First-principles data

| Formula | Symmetry | Method | Result |
|---|---|---|---|
| NiP5O14 | P21/c | r²SCAN+U | electrons per atom (filled shells, Ni 3d) 8.1; band centre from the valence band top (filled shells, Ni 3d) -1.84 eV; electrons per atom (filled shells, P 3p) 1.1; band centre from the valence band top (filled shells, P 3p) -6.12 eV; electrons per atom (filled shells, O 2p) 4.9; band centre from the valence band top (filled shells, O 2p) -3.35 eV |
| La2CoIr3Ge4 | P-4m2 | r2SCAN | electrons per atom (filled shells, La 5d) 2.1; band centre from the Fermi level (filled shells, La 5d) -2.87 eV; electrons per atom (filled shells, La 4f) 0.2; band centre from the Fermi level (filled shells, La 4f) -1.87 eV; electrons per atom (filled shells, Co 3d) 7.9; band centre from the Fermi level (filled shells, Co 3d) -1.76 eV |
| Ag5GaAl6 | C2/m | r2SCAN | electrons per atom (filled shells, Al 3p) 2.3; band centre from the Fermi level (filled shells, Al 3p) -4.17 eV |
| K2 Mg2 O6 Te1 | No. 12 | r2SCAN | electrons per atom (filled shells, O 2p) 5.2; band centre from the valence band top (filled shells, O 2p) -1.77 eV |
| Cr1 Ga5 Ti6 | No. 71 | r2SCAN | electrons per atom (filled shells, Ga 4p) 2.5; band centre from the Fermi level (filled shells, Ga 4p) -3.15 eV |
| C1 Te3 Ti3 | No. 11 | r²SCAN+rVV10 | electrons per atom (filled shells, Te 5p) 4.4; band centre from the Fermi level (filled shells, Te 5p) -3.08 eV |
| RbLiMoO4 | Cc | r2SCAN | electrons per atom (filled shells, Rb 4p) 6.0; band centre from the valence band top (filled shells, Rb 4p) -8.11 eV; electrons per atom (filled shells, Mo 4d) 3.4; band centre from the valence band top (filled shells, Mo 4d) -3.06 eV; electrons per atom (filled shells, O 2p) 4.9; band centre from the valence band top (filled shells, O 2p) -1.36 eV |
| C8H14CdO12 | No. 2 | r²SCAN+rVV10 | electrons per atom (filled shells, O 2p) 4.8; band centre from the valence band top (filled shells, O 2p) -3.17 eV |
| Ti2Pt3Cu3 | R32 | r2SCAN | electrons per atom (filled shells, Ti 3d) 2.9; band centre from the Fermi level (filled shells, Ti 3d) -2.49 eV; electrons per atom (filled shells, Pt 5d) 9.0; band centre from the Fermi level (filled shells, Pt 5d) -3.91 eV; electrons per atom (filled shells, Cu 3d) 9.7; band centre from the Fermi level (filled shells, Cu 3d) -2.96 eV |
| CH6N5NaO3 | C2/c | r²SCAN+rVV10 | electrons per atom (filled shells, C 2p) 1.7; band centre from the valence band top (filled shells, C 2p) -5.71 eV; electrons per atom (filled shells, O 2p) 4.9; band centre from the valence band top (filled shells, O 2p) -3.94 eV; electrons per atom (filled shells, N 2p) 3.1; band centre from the valence band top (filled shells, N 2p) -4.86 eV |
| YIrIn4Ga | P4/mmm | r2SCAN | electrons per atom (filled shells, Y 4d) 2.4; band centre from the Fermi level (filled shells, Y 4d) -2.59 eV; electrons per atom (filled shells, Ir 5d) 8.2; band centre from the Fermi level (filled shells, Ir 5d) -2.84 eV; electrons per atom (filled shells, In 5s) 1.1; band centre from the Fermi level (filled shells, In 5s) -6.12 eV |
| N1 Ni1 Sb1 Sr2 | No. 123 | r2SCAN | electrons per atom (filled shells, Ni 3d) 8.6; band centre from the Fermi level (filled shells, Ni 3d) -2.08 eV; electrons per atom (filled shells, Sb 5s) 1.8; band centre from the Fermi level (filled shells, Sb 5s) -8.82 eV; electrons per atom (filled shells, Sb 5p) 4.5; band centre from the Fermi level (filled shells, Sb 5p) -1.98 eV |
| Mg1 Sn2 Sr1 Zn1 | No. 119 | r2SCAN | electrons per atom (filled shells, Zn 3d) 10; band centre from the Fermi level (filled shells, Zn 3d) -7.87 eV; electrons per atom (filled shells, Sn 5s) 1.6; band centre from the Fermi level (filled shells, Sn 5s) -7.95 eV; electrons per atom (filled shells, Sn 5p) 3.9; band centre from the Fermi level (filled shells, Sn 5p) -2.77 eV |
| C5H11Cl2N3 | P21 | r²SCAN+rVV10 | electrons per atom (filled shells, Cl 3p) 5.7; band centre from the valence band top (filled shells, Cl 3p) -0.64 eV |
| BiAsS3 | Pnma | r²SCAN+rVV10 | electrons per atom (filled shells, S 3p) 4.6; band centre from the valence band top (filled shells, S 3p) -2.91 eV |
| Ca8 Ga1 Zn2 | No. 8 | r2SCAN | electrons per atom (filled shells, Zn 3d) 10; band centre from the Fermi level (filled shells, Zn 3d) -7.19 eV; electrons per atom (filled shells, Ga 4s) 1.7; band centre from the Fermi level (filled shells, Ga 4s) -5.73 eV; electrons per atom (filled shells, Ga 4p) 3.8; band centre from the Fermi level (filled shells, Ga 4p) -1.15 eV |